First-principles data

Q: What does harmonic transition-state theory on r2SCAN+rVV10//rev-vdW-DF2 give for the reaction Rh(C2H4)2(acac)* → Rh(C2H4)(acac)* + C2H4* on Rh(111) precovered with 10.2 O per nm² (1.57 nm² cell, acac: acetylacetonate) (remark: the same calculation in rev-vdW-DF2 missed its lab check on clean surfaces' barriers; the energy of spin polarization is rev-vdW-DF2's; includes a transfer of charge that depends on the cell, and is probably overstated; the slab's lower magnetic state isn't used; may be too fast, as any rise to the separated fragments isn't counted)?
A: The base-10 logarithm of the forward reaction rate constant in s⁻¹ at 200 °C is 4.3, the base-10 logarithm of the forward reaction rate constant in s⁻¹ at 300 °C is 6.4 and the base-10 logarithm of the forward reaction rate constant in s⁻¹ at 400 °C is 7.9.

Task: estimate the DFT (r2SCAN) result for RuSi (Pm$\bar{3}$m) (uniaxial strain ⊥ (100), zero transverse strain) (remark: run without spin, though a magnetic state lies lower at the highest stress).
Answer: d(Ru–Ru) (most elongated Ru–Ru bond, tensile strain ε = 0%) 2.913 angstrom, d(Ru–Ru) (most elongated Ru–Ru bond, tensile strain ε = 1.2%) 2.948 angstrom, d(Ru–Ru) (most elongated Ru–Ru bond, tensile strain ε = 3%) 3.001 angstrom, d(Ru–Ru) (most elongated Ru–Ru bond, tensile strain ε = 6%) 3.088 angstrom and d(Ru–Ru) (most elongated Ru–Ru bond, tensile strain ε = 9%) 3.175 angstrom

Q: What does r2SCAN+rVV10 give for the clean (110) surface of rutile-phase SnO$_{2}$ following HF adsorption to a coverage of 1.6 molecules/nm² (surface unit cell of 1.29 nm²) (remark: from a provisional projection; sensitive to the slab's thickness)?
A: The ICOHP(F-Sn), mean for added F bonded to 1 Sn is -5.38 eV and the mean fluorine–tin bond order (ICOBI) for added fluorine bound to 1 Sn is 0.51.

Q: What does LAK on r2SCAN geometries give for a Ga atom (bonded to 4 O; 3.23 Å from the defect) at an O vacancy holding one H (charge -1; as H on metal; the missing O was bonded to 3 In and 1 Zn; nearest metals In at 1.8 Å, In at 2.1 Å, Zn at 2.2 Å, In at 2.3 Å and Ga at 3.2 Å) in a-InGaZnO (In:Ga:Zn = 2:1:1) (remark: such values missed their lab check; a learned potential made the glass; it may ionize in a larger cell; metals trap two of the electrons, and in HSE06 such forms are almost never as stable as charge +1)?
A: The NQCC C_Q for Ga-71 is 13.9 MHz.